Calculated properties

1. trigonal Sn4ZrS5Se5 (P3m1): rVV10 volume 25.1 Å³ per atom